DFT results

At the BLYP level, the (001) surface of Sr2Au (space group Pnnm) (6.7 Å film) shows a work function of 2.48 eV.
According to HSE12s+SOC, Al2LaSn2 (space group #69) has a N(E) within ~0.4 eV of EF of 0.594 states/eV per atom.
At the GGA-PBEsol level, a neutral Ge vacancy (site 7 of 10) in Ge5Sn (space group #156) (simulation box of 48 atoms) (remark: doubtful) shows a M_tot per cell of 0.209 μB and a maximum site-projected spin moment of 0.026 μB.
At the DFT-LDA level, an Ag2InO4Sc(10-10) slab (space group #164) (11.2 Å thin film) shows an electron affinity of 4.96 eV.
According to r2SCAN+SOC, an ordered In0.2Ga0.2Al0.6Sb(010) slab (space group #44) (4.4 Å thin film) (remark: doubtful: it includes the strain energy of another functional's geometry) has a surface energy of 0.48 J m⁻².
At the r2SCAN meta-GGA level, a Mo-on-Te substitution in α-O2Te (doped with 25% molybdenum) (remark: doubtful: differences from other cells or methods may come from unequal k-meshes, smearings or other settings) shows a maximum site-projected spin moment of 1.186 μB.
At the HSE06 hybrid DFT level, a Ge2Mn2Zr(100) slab (space group #139) (7.5 Å thin film) shows a calculated E_gap of 0.00 eV.
At the sX-LDA level, a RhSSb(001) slab (space group #198) (6.0 Å thin film) shows a calculated lowest direct bandgap of 0.736 eV.
At the rev-vdW-DF2 level, a (001)-oriented film of MgRhZn (~14 Å thick, indexed on the ordered crystal's axes, outermost Mg replaced by Cd) shows a calculated E_gap of 0.00 eV.
At the r2SCAN meta-GGA level, CdGeMg4S4Te2 (space group #8) shows a ΔEf of -1.03 eV per atom.
At the HISS level, Al4BaO7 (space group #176) shows an isotropic shear modulus μ (Hill approximation) of 99.15 GPa, an E_VRH of 250.4 GPa, a c11 of 310.9 GPa, a c12 of 134.5 GPa, a c13 of 82.51 GPa and a c33 of 361.5 GPa.
According to DFT-LDA, CuFe2Sc3 (space group #123) (remark: doubtful: the average over energy may be far from the value at the Fermi level itself, and can even change the other way) has a N(E) within ~0.4 eV of EF of 1.115 states/eV per atom.
At the HSE12s level, a B6Ba(311) slab (space group #221) (6.4 Å thin film) (remark: doubtful: it includes the strain energy of another functional's geometry) shows a surface energy of 2.47 J m⁻².
At the optB88-vdW level, the (100) surface of Ti2NbC2N (space group I4mm) (9.2 Å film) shows a N(E) within ~0.2 eV of EF of 0.405 states/eV per atom.
According to r2SCAN+D3(BJ), the (10-10) surface of KRhTe2 (space group P-3m1) (17.7 Å film) has a surface energy of 0.59 J m⁻².
At the rev-vdW-DF2 level, a C6Hf2Nb3Ti(110) slab (space group #12) (9.0 Å thin film) shows a N(E) within ~0.2 eV of EF of 0.279 states/eV per atom.
According to HSE06 hybrid DFT, the (001) surface of Cr3Mn4 (space group I4/mmm) (9.7 Å film) has a N(E) within ~0.2 eV of EF of 0.574 states/eV per atom.
According to PET-OMat-S (machine-learned potential), a Fe2Mn5(001) slab (space group #15) (6.2 Å thin film) has a surface energy of 2.98 J m⁻².
According to r2SCAN meta-GGA, a neutral S vacancy in ordered PtS0.5Se0.5 (space group #115) (32-atom supercell, elemental reference states) has a formation energy E_f of 3.94 eV.
According to GGA-PBEsol, ordered Cu2ZnSnSe0.5S1.5Te2 (space group #8) has an enthalpy of mixing ΔH_mix from the Fmm2 end members Cu2ZnSnSe2Te2 and Cu2ZnSnS2Te2 of 0.059 meV/atom.
At the GGA-PBEsol level, a Ti-on-Zr substitution in C4Hf4NZr (space group #160) (sublattice concentration 1/4) shows a substitution energy of 0.49 eV.
At the HISS level, a (10-10) film of Zr6AlAs2 (about 13 Å thick (on the ordered crystal's own axes), with Ti for the outermost Zr) shows a total magnetic moment per atom of 0.19 μB per atom.
At the HISS level, GdNbO4 (space group #15) shows a M_tot per cell of 28 μB and a maximum site-projected spin moment of 6.938 μB.
At the TM level, P substituting for S in Ti3AgS6 (space group P-31c) (1 in 24) shows a N(E) within ~0.4 eV of EF of 0.397 states/eV per atom.